Calculated properties

Within r2SCAN meta-GGA, AlPO4 (P21) is found to have a n for E ∥ (θ = 48° from z, φ = 180° from x) of 1.446, a n for E ∥ (θ = 42° from z, φ = 0° from x) of 1.448 and a refractive index for polarisation parallel to the b-axis of 1.449. In experiments on AlPO4 (phase not stated), the refractive index is 1.5243 (single crystal, at 600 nm, in the basal plane, 298 K).
cubic Ca₂RuH₆ (calcium ruthenium hydride) (Fm3̄m) was studied in r2SCAN meta-GGA, where its electronic dielectric constant equals 4.31, its lattice contribution to the permittivity ε_latt equals 6.58, its index of refraction (n) equals 2.08, its birefringence Δn equals 0.000, its normal-incidence reflectivity from ε_∞ equals 0.122 and its α_el equals 11.6 Å³ per formula unit.
Electron transport in orthorhombic Ca₂ZnP₂ (calcium zinc phosphide) (Cmc2₁) was studied in r2SCAN+SOC, where its Seebeck coefficient (1e+18 cm⁻³ doping, 600 K) equals -512 uV/K, its Seebeck coefficient (1e+19 cm⁻³ doping, 600 K) equals -317 uV/K, its Seebeck coefficient (1e+20 cm⁻³ doping, 600 K) equals -144 uV/K and its Seebeck coefficient (1e+21 cm⁻³ doping, 600 K) equals -71 uV/K.
monoclinic BaSr₂CaTe₄ (barium strontium calcium telluride) (P2/m) was studied in r2SCAN+rVV10 and r2SCAN, where its Frohlich coupling strength for holes equals 1.70, its E_b (hole polaron) equals 36 meV, its m* (hole polaron) equals 0.72 m_0 and its average ħω_LO equals 21 meV.
Within r2SCAN+U, orthorhombic SrLaNiO₄ (strontium lanthanum nickel oxide) (Cmcm) (remark: without LO-TO splitting) is found to have a top zone-centre optical mode of 631 cm⁻¹.
Within r2SCAN meta-GGA, strontium sulfoapatite (Sr₁₀(PO₄)₆S) is found to have an energy above the convex hull of 0.0 meV atom⁻¹, an E_coh of 5.80 eV atom⁻¹ and a calculated density of 4.07 g/cm3.
rhombohedral SrCa₂WO₆ (strontium calcium tungsten oxide) (R3) (300 K) was studied in r2SCAN meta-GGA, where its frequency ω at which the normalized cumulative κ_L of 100 nm grains reaches 50% equals 63 cm⁻¹ and its frequency ω at which the normalized cumulative κ_L of 100 nm grains reaches 90% equals 158 cm⁻¹.
hexagonal TaGe₂ (tantalum germanide) (P6₂22) was studied in PBEsol+SOC, where its temperature coefficient of resistance (TCR) at 300 K equals 0.36 % per K, its ρ(77 K) equals 6.3 uOhm cm, its resistivity of a 8 nm nanowire along the most favorable of the three axes at 300 K equals 53 uOhm cm, its current-weighted carrier mean free path ℓ (300 K) equals 5.8 nm, its Drude lifetime τ_D at T = 300 K equals 8.8 fs and its carrier thermal conductivity at 300 K according to the Wiedemann–Franz law equals 18 W/(m·K).
perovskite SrHfS₃ (Pnma) (600 K) was studied in r2SCAN meta-GGA, where its median free path of the heat carriers equals 12 nm, its thermal-conductivity-weighted median phonon group velocity equals 2.3 km s⁻¹ and its median heat-carrier lifetime equals 5.3 ps.
orthorhombic Ca₅Al₂Si₂N₈ (Pbcn) was studied in r2SCAN meta-GGA, where its Froehlich coupling parameter of the electron polaron equals 2.57, its binding energy of the electron polaron equals 165 meV, its e⁻ polaron eff. mass equals 2.1 m_0, its Frohlich coupling strength for holes equals 3.29, its E_b (hole polaron) equals 216 meV and its average ħω_LO equals 62 meV.
Within HSE06+SOC, free holes in cubic ZnO (zinc oxide) (F4̄3m) is found to have a Seebeck coefficient (1e+18 cm⁻³ doping, 600 K) of 756 uV/K, a Seebeck coefficient (1e+19 cm⁻³ doping, 600 K) of 558 uV/K, a Seebeck coefficient (1e+20 cm⁻³ doping, 600 K) of 360 uV/K and a Seebeck coefficient (1e+21 cm⁻³ doping, 600 K) of 174 uV/K.
Within r2SCAN meta-GGA, chalcopyrite BeSnAs₂ (I4̄2d) is found to have an rms displacement of Be along c at 298 K of 0.097 angstrom, an rms displacement of Be perpendicular to c at 298 K of 0.098 angstrom, an rms displacement of Sn along c at 298 K of 0.088 angstrom, an rms displacement of Sn perpendicular to c at 298 K of 0.087 angstrom, an rms displacement of As along c at 298 K of 0.085 angstrom and an rms displacement of As perpendicular to c at 298 K of 0.085 angstrom.
Within HSE06+SOC, holes in C12H2AgBr2N4 (P-1) is found to have a Seebeck coefficient (1e+18 cm⁻³ doping, 900 K) of 54 uV/K, a Seebeck coefficient (1e+19 cm⁻³ doping, 900 K) of 113 uV/K, a Seebeck coefficient (1e+20 cm⁻³ doping, 900 K) of 265 uV/K and a Seebeck coefficient (1e+21 cm⁻³ doping, 900 K) of 87 uV/K.
Within r2SCAN+SOC, trigonal RhSeF (P3m1) (remark: The undoped crystal's own electrons and holes change the coefficient by 10 μV/K or more up to 10¹⁸ per cm³ at 900 K, and the second set's often at heavier doping and lower temperature too. Those values hang on the gap, and on giving electrons and holes the same relaxation time. r2SCAN usually makes a gap too narrow. HSE06 gives these bands a gap of 1.67 eV) is found to have a S_undoped(600 K) of 30 uV/K and a S_undoped(900 K) of -55 uV/K.
Within r2SCAN+U, rhombohedral AgFe(CO₃)₂ (R3̄) (remark: without LO-TO splitting) is found to have a top zone-centre optical mode of 1391 cm⁻¹.
β-Bi₂O₃ was studied in r2SCAN meta-GGA, where its maximum e_33 over all directions equals 0.45 C m⁻², its maximum d_33 over all directions equals 7.4 pC/N, its maximum shear piezoelectric coefficient d equals 15.2 pC/N, its absolute value of the hydrostatic piezoelectric charge coefficient equals 0.0 pC/N, its maximum g_33 over all directions equals 25.1 mV m/N and its maximum thickness-mode electromechanical coupling coefficient k_t² equals 0.9 %.